Computed values

r²SCAN predicts that a neutral N self-interstitial (N_{i}) in CoC6N6H3 (P-31m, no. 162) (periodic cell with 32 atoms) has a calculated widest gap near the Fermi level of 4.288 eV and a calculated gap between filled and empty levels of 4.288 eV.

r²SCAN gives Mo substituting for Nb (Mo_{Nb}) in LiNbO2 (R3m, no. 160) (1 of 13 replaced) a substitution energy of 3.17 eV.

r²SCAN+SOC gives Hf substituting for Ta (next to 5 Ru and 3 Ta) in Ta2Ru (P-3m1) (1 in 24) a density of states within about 0.4 eV of the Fermi level of 0.434 states/eV per atom.

HISS predicts that a neutral Mg-on-Au antisite (site 1 of 4) in Mg2MnAu9 (P4/mmm) (24-atom cell) has a spin polarisation near the Fermi level of -9.31 %, a net spin moment of the cell of 9.645 μB and a largest spin moment on one atom of 4.655 μB.

r²SCAN predicts that Cd2Sn2AsP3 (Fmm2) has a volume of 26.1 Å³/atom.

r²SCAN+SOC gives Ni substituting for vanadium (Ni_{V}) in HfV2H4 (I41/a, no. 88) (doped with 12.5% nickel) a density of states within about 0.4 eV of the Fermi level of 0.411 states/eV per atom.

MACE-MPA-0 (machine-learned potential) predicts that Y substituting for La in La2PdCu3As4 (P-4m2) (1 in 8) has a substitution energy of 0.71 eV.

HSE06 predicts that a (001) slab of HfNb6Mo2 (~9 Å thick, indexed on the ordered crystal's axes, outermost Nb replaced by V) has a calculated band gap of 0.00 eV.

v2-sregTM gives MoB3 (R-3m) a density of states within about 0.4 eV of the Fermi level of 0.116 states/eV per atom.

LDA predicts that Au substituting for Zr (Au_{Zr}) in AlB2-type ZrB2 (1 of 8 replaced) (remark: doubtful: it includes the strain energy of another functional's geometry) has a substitution energy of 6.47 eV.

r²SCAN gives LaNi3Zn2(110) surface (Cmcm, no. 63) (t_film = 12.2 Å) a work function of 3.37 eV.

GAM gives Pb3Sn2Se5(001) surface (Immm, no. 71) (t_film = 10.7 Å) an electron affinity of 4.53 eV.